Computed values

Task: estimate the r²SCAN on HSE06 geometries result for Ge_Al in alpha-aluminum oxide [R-3c, no. 167] (charge 0, spin 1/2, about C3 symmetry, nucleus: Ge with 6 O at 1.97 to 2.12 Å, part of the defect and with the most spin) (remark: this charge is never the stable one).
Answer: ⁷³Ge quadrupolar coupling constant -11.9 MHz and site spin magnetisation (Voronoi-cell integration) 0.389 electrons

Q: What does ωB97X-D3(BJ) give for gaseous MnI(CO)5 (name: pentacarbonyliodomanganese)?
A: The R_Mn–I is 2.650 Å, the smallest manganese–carbon internuclear separation (central atom to ligand) is 1.819 Å, the longest Mn–C distance from the central atom to a ligand is 1.878 Å, the smallest angle between two Mn–C bonds at the same Mn atom is 90 degrees, the max. bond angle C-Mn-C is 172 degrees and the smallest C–Mn–I valence angle is 86 degrees.

Task: estimate the DFT-r2SCAN result for an O atom (bonded to 2 In and 1 Ga; to 3 In and 1 Ga without the defect; 2.26 Å from the defect) at an O vacancy (charge +2; the missing O was bonded to 1 In and 2 Ga; nearest metals Ga at 2.1 Å, In at 2.1 Å, Ga at 2.2 Å, Ga at 2.6 Å and Ga at 3.4 Å) in amorphous In-Ga oxide (In:Ga = 1:2) (remark: such values missed their lab check; a learned potential made the glass; includes a lasting rearrangement of the glass).
Answer: ¹⁷O NMR quadrupolar coupling parameter C_Q 3.74 MHz and quadrupolar asymmetry 0.65

Task: estimate the DFT-r2SCAN result for an In atom (with a share of the trapped electrons; neighbours O at 2.19, 2.19 and 2.23 Å; H at 2.33 Å; nearest metal In at 3.02 Å; 2.1 Å from the defect) at an O vacancy holding one H (charge -1; as H on metal; the missing O was bonded to 2 In, 1 Ga and 1 Zn; nearest metals Zn at 1.9 Å, Ga at 2.0 Å, In at 2.1 Å, In at 2.4 Å and Ga at 3.4 Å) in amorphous InGaZnO_x (In/Ga/Zn molar ratio 3/1/2) (remark: not checked against measurements; a learned potential made the glass; it may ionize in a larger cell; metals trap two of the electrons, and in HSE06 such forms are almost never as stable as charge +1; without the cell's charged background, about 0.2 eV higher per unit of positive charge; with the core hole its sign may differ).
Answer: initial-state chemical shift of the In 1s binding energy from its mean in the defect-free film 0.57 eV and initial-state chemical shift of the In 1s XPS binding energy from the same atom's defect-free value 0.12 eV

Q: What does CCSD(T)//ωB97X-D3(BJ) give for gaseous MoCp(NH2) (name: amido(cyclopentadienyl)molybdenum) (remark: not checked against measurements; spin-contaminated)?
A: The vertical electron affinity (VEA) is 0.37 eV, the adiabatic electron affinity E_ea is 0.54 eV and the vertical detachment energy (VDE) of the anion is 0.54 eV.

Task: estimate the r²SCAN-D4//ωB97X-D3(BJ) result for the gas-phase DEA reaction RuClBr + e⁻ → RuCl + Br⁻ (remark: not checked against measurements).
Answer: 0 K thermochemical threshold energy 0.37 eV

Task: estimate the DFT-r2SCAN result for aluminum atom replacing ruthenium at the Σ3 [1-10](112) symmetric tilt grain boundary in RuAl of CsCl type (one antisite atom per 0.87 nm², at an Ru site 1.3 Å from the boundary plane) (remark: not checked against measurements; the host has moments that may be an artifact).
Answer: solute binding energy relative to a substitutional site in bulk RuAl, negative if bound -0.64 eV

Q: What does r²SCAN with semicore states give for the 36 Zn atoms in amorphous In-Ga-Zn oxide (In:Ga:Zn = 5:1:6) (defect-free, quenched sample 4) (remark: such values missed their lab check; a learned potential made the glass)?
A: The overall mean magnitude of the ⁶⁷Zn NMR quadrupolar coupling C_Q is 20.7 MHz, the mean absolute ⁶⁷Zn quadrupolar coupling constant C_Q over the 28 sites coordinated by 4 O atoms is 21.1 MHz and the mean absolute ⁶⁷Zn quadrupolar coupling constant C_Q over the 8 sites coordinated by 5 O atoms is 19.3 MHz.

Task: estimate the DFT-r2SCAN result for the Σ7 (0001) twist grain boundary in hcp Ru (remark: not checked against measurements).
Answer: ideal work of separation 4.52 J/m^2

Task: estimate the LAK on r²SCAN geometries result for a Zn atom (bonded to 2 O and 2 H; to 4 O without the defect; 1.64 Å from the defect) at an O vacancy holding two H (charge 0; as two H on metals; the missing O was bonded to 1 Ga and 3 Zn; nearest metals Zn at 1.6 Å, Ga at 1.9 Å, Zn at 1.9 Å, Zn at 3.0 Å and Zn at 3.2 Å) in a-GaZnO (Ga:Zn = 1:2) (remark: such values missed their lab check; a learned potential made the glass).
Answer: zinc-67 quadrupolar coupling C_Q -18.5 MHz

Q: What does PBEsol (partly with r²SCAN force constants) + T-matrix and Boltzmann transport give for B_Al in aluminum antimonide (AlSb) (neutral charge state) (remark: the same calculation in r2SCAN missed its lab check)?
A: The concentration of defects at which the phonon thermal conductivity at room temperature falls by 10% is 1.7e+19 cm⁻³ and the concentration of defects at which the phonon thermal conductivity at room temperature falls by 50% is 3e+20 cm⁻³.

Q: What does r²SCAN-D4//PBE0-D3(BJ) give for the gas-phase reaction SiCl(CH3)3 → Si(CH2)(CH3)2 + HCl (remark: the same calculation in ωB97M-V missed its lab check on main-group barriers; the saddle lies below the separated products)?
A: The activation enthalpy at 298 K (one step) is 291.9 kJ/mol.

Task: estimate the r²SCAN+rVV10 result for hexafluorobutadiene adsorbed on bare Ni(111) (1.20 intact molecules per nm²) (remark: this method missed its lab check).
Answer: E_ads (negative for stable adsorption) -2.19 eV

Task: estimate the rev-vdW-DF2//r²SCAN+rVV10 result for the etch step HCl(g) → Cl (on 1 Al) + H (on 1 N) (HCl splitting its H-Cl bond, starting over Al and N) on adsorbate-free AlN(10-10) (A_cell = 0.93 nm²) (remark: not checked against measurements).
Answer: E_rxn (product minus isolated reactants) -3.07 eV and energy of the same dissociation (from the separated reactants to its lowest product found, which may be bonded otherwise than in the equation) -3.26 eV

Q: What does optB88-vdW//rev-vdW-DF2 give for Al(CH3)BrCl* on Al/Sc-terminated Al3Sc(111) (remark: the same calculation in rev-vdW-DF2 missed its lab check on binding energies; some starts fell apart, so it may be short-lived)?
A: The free energy of adsorption with harmonic vibrational contributions at 200 °C and 10 Pa is -0.57 eV, the free energy of adsorption with harmonic vibrational contributions at 300 °C and 10 Pa is -0.30 eV and the free energy of adsorption with harmonic vibrational contributions at 400 °C and 10 Pa is -0.04 eV.

Q: What does HSE06 on r²SCAN+rVV10 geometries give for P42/nmc-phase ZrO2 (tetragonal) (+1% biaxial strain relative to the polar phase's (001) plane, lowest-energy orientation for this phase) (remark: not checked against measurements)?
A: The HOMO energy relative to the polar Pca2_1 film, anion-aligned is -0.17 eV and the CBM position referenced to the CBM of the polar Pca21 film, using anion alignment is 0.05 eV.

Q: What does optB88-vdW//rev-vdW-DF2 give for the (11-21) face of Ni2Al3 [P-3m1, no. 164] (outer planes as cut: Al/Ni/Al/Ni at depths of 0.0/0.4/0.7/0.9 Å, axes: 4.0 × 4.0 × 4.9 Å) (remark: not checked against measurements)?
A: The surface formation energy is 2.07 J/m^2.

Q: What does scalar-relativistic r²SCAN give for an isolated neutral Cr–Ag atom pair (lowest-lying state found, unrestricted orbitals)?
A: The S² expectation value at an internuclear distance of 0.25 Å is 1.11, the S² expectation value at an internuclear distance of 0.3 Å is 0.75, the S² expectation value at an internuclear distance of 0.35 Å is 3.75, the S² expectation value at an internuclear distance of 0.4 Å is 3.75, the S² expectation value at an internuclear distance of 0.45 Å is 3.76 and the S² expectation value at an internuclear distance of 0.5 Å is 3.76.

Task: estimate the r²SCAN-D4//ωB97X-D3(BJ) result for the gas-phase dissociative ionization e⁻ + SiH2Et → SiHEt⁺ + H + 2 e⁻ (remark: not checked against measurements).
Answer: 0 K thermochemical threshold energy 10.88 eV

Q: What does RPBE on r²SCAN geometries give for lanthanum replacing rhodium at the intrinsic stacking fault on the (111) plane in rhodium metal (Rh) [Fm-3m, no. 225] (remark: not checked against measurements)?
A: The E_seg at the site nearest the fault plane, negative for binding is -0.214 eV.

Task: estimate the r²SCAN+rVV10 result for the etch step (*O)SiF3 + CHF3(g) → *OCHF2 + SiF4(g) (CHF3 breaking the last Si-O back bond; once the site has reacted with 2 HF) on F-terminated α-cristobalite SiO2(101) (4.9 F nm⁻²) (A_cell = 1.63 nm²).
Answer: newly formed O–C bond distance in the product state 1.36 Å

Q: What does RPBE//rev-vdW-DF2 give for TaH2 adsorbed on the N termination of epsilon-TaN(10-11) (remark: the same calculation in rev-vdW-DF2 missed its lab check)?
A: The energy of formation from Ta(s) and H2(g) is -0.17 eV.

Task: estimate the PBEsol + Kubo-Greenwood result for randomly placed interstitial N atoms in Co [P63/mmc] (6.2 per 100 lattice sites, begun with parallel moments, atoms at rest, averaged over directions, two spin channels in parallel) (remark: not checked against measurements; spin mixing could raise it; functionals differ widely on it).
Answer: ρ_0 45.9 uOhm cm and ρ_res/c (c = defect concentration) 7.3 μΩ cm per % of sites

Task: estimate the r²SCAN with HSE06 band edges result for As_i in silicon (Si) (remark: a lower state may be missing).
Answer: zero-phonon energy for electron capture at a centre of charge +1 0.61 eV, reorganisation energy λ for electron capture by a centre of charge +1 0.17 eV, mean phonon energy ħω for electron capture at q = +1 29 meV, lower bound on the Huang–Rhys factor S for electron capture in charge state +1 5.8, classical activation energy for non-radiative electron capture by a centre of charge +1 0.28 eV and free-to-bound emission linewidth at room temperature (electron capture in charge state +1) 0.23 eV

Task: estimate the r²SCAN-D4//ωB97X-D3(BJ) result for gaseous Ni(PH3) (name: (phosphine)nickel) (remark: not checked against measurements).
Answer: adiabatic ionization energy (AIE) 6.63 eV and vertical detachment energy (VDE) of the anion 1.12 eV

Task: estimate the HSE06 on r²SCAN geometries result for an O atom (neighbours In at 2.11 Å (which has 5 O), Zn at 2.12 Å (4 O), In at 2.17 Å (5 O), In at 2.20 Å (6 O); 2.89 Å from the defect) at an O vacancy (charge +1; the missing O was bonded to 2 In and 2 Zn; nearest metals In at 2.0 Å, Zn at 2.4 Å, In at 2.5 Å, Zn at 2.7 Å and Zn at 2.8 Å) in amorphous In-Zn oxide (In:Zn = 1:3) (remark: not checked against measurements; a learned potential made the glass; it may ionize in a larger cell; this form is never the stable one in HSE06).
Answer: one-third of the trace of the ¹⁷O hyperfine tensor -70.9 MHz, ¹⁷O hyperfine principal value (smallest in magnitude) -59.8 MHz, ¹⁷O hyperfine coupling A_yy (intermediate-magnitude principal value) -60.5 MHz and principal ¹⁷O hyperfine coupling constant of largest magnitude -92.3 MHz

Task: estimate the r²SCAN+SOC result for Ru2Si [Pnma, no. 62] (remark: not checked against measurements).
Answer: ballistic conductance per unit area across the (111) plane 0.611 ×10¹⁵ S/m² and ⟨G/A⟩ in the ballistic limit, averaged over all plane normals 0.571 ×10¹⁵ S/m²

Q: What does rev-vdW-DF2//r²SCAN+rVV10 give for the reaction AlMe2* → AlMe* + Me* (further dissociation; following AlMe3 → AlMe2* + Me*; the grafted Al is bonded to three Mo of the surface) on bare Mo(110) (1.12 nm² cell) (remark: not checked against measurements)?
A: The ΔE‡ is 0.03 eV and the backward reaction barrier is 0.30 eV.

Q: What does LDA on r²SCAN+rVV10 geometries give for a cubic HfO2 (111) slab model (space group P-43m, 5 cation layers, no substrate) (at +3% biaxial strain, bare, held to its symmetry) (remark: not checked against measurements; keeps its phase only while its symmetry is held)?
A: The surface formation energy (mean of both faces, relative to the equally strained crystal) is 1.65 J/m^2, the energy relative to the unstrained bulk monoclinic (P21/c) phase is 690.5 meV per cation and the E_vac at the face with positive polarisation charge referenced to E_vac at the face with negative polarisation charge is 0.06 eV.

Q: What does DLPNO-CCSD(T)/CBS//B3LYP-D4 plus ωB97M-V/SMD solvation give for the aqueous reaction of the F⁻ ion with B(OH)2-OSi(OH)3 (a cluster representing borosilicate glass) that breaks the B-O bond (plus 3 explicit H2O, etchant conc. 1 M, proceeding associatively) (remark: this method missed its lab check)?
A: The Gibbs energy change ΔG for forming the prereaction complex from the separated reactants at 25 °C is 13.0 kJ/mol, the ΔG‡(TS1) vs. separated reactants (B–F formation, 25 °C) is 36.0 kJ/mol, the free energy ΔG of the reaction intermediate referenced to infinitely separated reactants (adduct, 25 °C) is 0.4 kJ/mol, the Gibbs free energy of TS2 (B–O bond cleavage) relative to the separated reactants at 25 °C is 68.4 kJ/mol and the relative free energy of the product complex (PC) at 25 °C, with the sum of the isolated reactants set to zero is 10.8 kJ/mol.

Task: estimate the DFT-HSE06 result for a Si dangling bond back-bonded to three C atoms near the SiO2/4H-SiC(1-100) interface (depth 0.3 Å in 4H-SiC, interface 1) (remark: one site in one model; this method failed its lab check).
Answer: E_vert(+1 → 0) − E_V in 4H-SiC 2.38 eV, E_rel (q: +1 → 0, after the vertical transition) 0.81 eV, E_vert(0 → +1) − E_V in 4H-SiC 0.64 eV, E_rel (q: 0 → +1, after the vertical transition) 0.93 eV and configuration coordinate displacement ΔQ for the +1/0 transition 1.9 amu^½ Å

Q: What does rev-vdW-DF2 give for NMe3 adsorbed on bare Ir(111) (0.98 intact molecules per nm²) (remark: the same calculation in r2SCAN+rVV10 missed its lab check)?
A: The E_ads (negative for stable adsorption) is -1.37 eV.